Calculated properties

| Crystal | Symmetry | Case | Functional | Remark | Result |
|---|---|---|---|---|---|
| C | Fd-3m | H on C's site, charge +1, H relaxed off the site, no free-carrier scattering, 1e20 defects/cm³ | PBEsol (partly with r2SCAN force constants) + T-matrix and Boltzmann transport | the same calculation in r2SCAN missed its lab check on dopants that give free carriers; from a small supercell, whose images affect the defect strongly | average phonon-defect scattering rate at 4 THz 0.60 ns⁻¹; average phonon-defect scattering rate at 6 THz 3.4 ns⁻¹; average phonon-defect scattering rate at 8 THz 12 ns⁻¹; average phonon-defect scattering rate at 12 THz 98 ns⁻¹; average phonon-defect scattering rate at 16 THz 180 ns⁻¹; average phonon-defect scattering rate at 24 THz 120 ns⁻¹ |
| zincblende BN | - | beryllium at the boron position, charge -1, no free-carrier scattering, 1e20 defects/cm³ | r2SCAN + T-matrix and Boltzmann transport | this method missed its lab check on dopants that give free carriers; the defect's scattering is probably a little low | average phonon-defect scattering rate at 3 THz 0.013 ns⁻¹; average phonon-defect scattering rate at 4 THz 0.043 ns⁻¹; average phonon-defect scattering rate at 6 THz 0.23 ns⁻¹; average phonon-defect scattering rate at 8 THz 0.80 ns⁻¹; average phonon-defect scattering rate at 12 THz 5.7 ns⁻¹; average phonon-defect scattering rate at 16 THz 27 ns⁻¹ |
| 4H-SiC | P63mc | Co on Si's site, 4H polytype, hexagonal (h) Si site, charge -2, 3 unpaired electrons, no free-carrier scattering, 1e20 defects/cm³ | HSE06 (partly with r2SCAN force constants) + T-matrix and Boltzmann transport | the same calculation in r2SCAN missed its lab check on dopants that give free carriers; the defect's scattering is probably a little low; leaves out scattering by the defect's spin or reorientation; from a small supercell, whose images affect the defect strongly | average phonon-defect scattering rate at 2 THz 0.19 ns⁻¹; average phonon-defect scattering rate at 3 THz 1.4 ns⁻¹; average phonon-defect scattering rate at 4 THz 8.1 ns⁻¹; average phonon-defect scattering rate at 6 THz 330 ns⁻¹; average phonon-defect scattering rate at 8 THz 94 ns⁻¹; average phonon-defect scattering rate at 12 THz 90 ns⁻¹ |
| wurtzite GaN | P63mc | interstitial Li, charge +1, no free-carrier scattering, 1e20 defects/cm³ | r2SCAN + T-matrix and Boltzmann transport | this method missed its lab check on dopants that give free carriers; the defect's scattering is probably a little low | average phonon-defect scattering rate at 1 THz 0.020 ns⁻¹; average phonon-defect scattering rate at 1.5 THz 0.11 ns⁻¹; average phonon-defect scattering rate at 2 THz 0.37 ns⁻¹; average phonon-defect scattering rate at 3 THz 2.4 ns⁻¹; average phonon-defect scattering rate at 4 THz 16 ns⁻¹; average phonon-defect scattering rate at 6 THz 58 ns⁻¹ |
| Ge | - | substitutional tantalum, charge -1, 2 unpaired electrons, no free-carrier scattering, 1e20 defects/cm³ | PBEsol (partly with r2SCAN force constants) + T-matrix and Boltzmann transport | the same calculation in r2SCAN missed its lab check on dopants that give free carriers; leaves out scattering by the defect's spin or reorientation; from a small supercell, whose images affect the defect strongly; the host's gap nearly or wholly closes in this functional; sensitive to a small gap between the defect's levels | average phonon-defect scattering rate at 0.5 THz 0.18 ns⁻¹; average phonon-defect scattering rate at 1 THz 4.6 ns⁻¹; average phonon-defect scattering rate at 1.5 THz 210 ns⁻¹; average phonon-defect scattering rate at 2 THz 120 ns⁻¹; average phonon-defect scattering rate at 3 THz 74 ns⁻¹; average phonon-defect scattering rate at 4 THz 17 ns⁻¹ |
| alpha-Al2O3 | R-3c | Pd on Al's site, charge +1, no free-carrier scattering, 1e20 defects/cm³ | HSE06 (partly with r2SCAN force constants) + T-matrix and Boltzmann transport | the same calculation in r2SCAN missed its lab check on dopants that give free carriers; the defect's scattering is probably a little low | average phonon-defect scattering rate at 2 THz 0.93 ns⁻¹; average phonon-defect scattering rate at 3 THz 5.7 ns⁻¹; average phonon-defect scattering rate at 4 THz 24 ns⁻¹; average phonon-defect scattering rate at 6 THz 160 ns⁻¹; average phonon-defect scattering rate at 8 THz 110 ns⁻¹; average phonon-defect scattering rate at 12 THz 100 ns⁻¹ |
| bixbyite In2O3 | Ia-3 | C on O's site, charge +4, C relaxed off the site, like an interstitial beside a vacancy, no free-carrier scattering, 1e20 defects/cm³ | HSE06 (partly with r2SCAN force constants) + T-matrix and Boltzmann transport | the same calculation in r2SCAN missed its lab check on dopants that give free carriers; the defect's scattering is probably a little low; the change in the bonds probably reaches beyond the atoms calculated; rough, as an atom is too loosely held to be harmonic | average phonon-defect scattering rate at 0.5 THz 0.28 ns⁻¹; average phonon-defect scattering rate at 1 THz 4.7 ns⁻¹; average phonon-defect scattering rate at 1.5 THz 24 ns⁻¹; average phonon-defect scattering rate at 2 THz 85 ns⁻¹; average phonon-defect scattering rate at 3 THz 180 ns⁻¹; average phonon-defect scattering rate at 4 THz 160 ns⁻¹ |
| zincblende GeSi | F4̄3m | copper interstitial, ordered model, charge +1, no free-carrier scattering, 1e20 defects/cm³ | HSE06 (partly with r2SCAN force constants) + T-matrix and Boltzmann transport | the same calculation in r2SCAN missed its lab check on dopants that give free carriers; the real, disordered material conducts heat much less well | average phonon-defect scattering rate at 0.5 THz 0.012 ns⁻¹; average phonon-defect scattering rate at 1 THz 0.38 ns⁻¹; average phonon-defect scattering rate at 1.5 THz 9.9 ns⁻¹; average phonon-defect scattering rate at 2 THz 230 ns⁻¹; average phonon-defect scattering rate at 3 THz 54 ns⁻¹; average phonon-defect scattering rate at 4 THz 49 ns⁻¹ |
| m-HfO₂ | - | carbon at the oxygen position, threefold O site, charge -2, no free-carrier scattering, 1e20 defects/cm³ | PBEsol (partly with r2SCAN force constants) + T-matrix and Boltzmann transport | the same calculation in r2SCAN missed its lab check on dopants that give free carriers; the defect's scattering is probably a little low; the host's anharmonic force constants fit less well than usual | average phonon-defect scattering rate at 1.5 THz 4.5 ns⁻¹; average phonon-defect scattering rate at 2 THz 28 ns⁻¹; average phonon-defect scattering rate at 3 THz 65 ns⁻¹; average phonon-defect scattering rate at 4 THz 52 ns⁻¹; average phonon-defect scattering rate at 6 THz 75 ns⁻¹; average phonon-defect scattering rate at 8 THz 110 ns⁻¹ |
| cubic BAs | - | antimony at the arsenic position, neutral, 1e20 defects/cm³ | HSE06 (partly with r2SCAN force constants) + T-matrix and Boltzmann transport | the same calculation in r2SCAN missed its lab check | average phonon-defect scattering rate at 1.5 THz 0.11 ns⁻¹; average phonon-defect scattering rate at 2 THz 0.41 ns⁻¹; average phonon-defect scattering rate at 3 THz 4.4 ns⁻¹; average phonon-defect scattering rate at 4 THz 55 ns⁻¹; average phonon-defect scattering rate at 6 THz 33 ns⁻¹; average phonon-defect scattering rate at 8 THz 20 ns⁻¹ |
| wurtzite AlN | P63mc | As on N's site, charge +2, 2 unpaired electrons, no free-carrier scattering, 1e20 defects/cm³ | r2SCAN + T-matrix and Boltzmann transport | this method missed its lab check on dopants that give free carriers; the defect's scattering is probably a little low; leaves out scattering by the defect's spin or reorientation; rough, as its electronic state depends on the k-points | average phonon-defect scattering rate at 2 THz 14 ns⁻¹; average phonon-defect scattering rate at 3 THz 330 ns⁻¹; average phonon-defect scattering rate at 4 THz 500 ns⁻¹; average phonon-defect scattering rate at 6 THz 150 ns⁻¹; average phonon-defect scattering rate at 8 THz 170 ns⁻¹; average phonon-defect scattering rate at 12 THz 190 ns⁻¹ |
| InAs | - | hydrogen interstitial, charge +1, no free-carrier scattering, 1e20 defects/cm³ | PBEsol (partly with r2SCAN force constants) + T-matrix and Boltzmann transport | the same calculation in r2SCAN missed its lab check on dopants that give free carriers; the defect's scattering is probably a little low; the host's gap nearly or wholly closes in this functional; rough, as an atom is too loosely held to be harmonic | average phonon-defect scattering rate at 0.5 THz 0.74 ns⁻¹; average phonon-defect scattering rate at 1 THz 90 ns⁻¹; average phonon-defect scattering rate at 1.5 THz 39 ns⁻¹; average phonon-defect scattering rate at 2 THz 34 ns⁻¹ |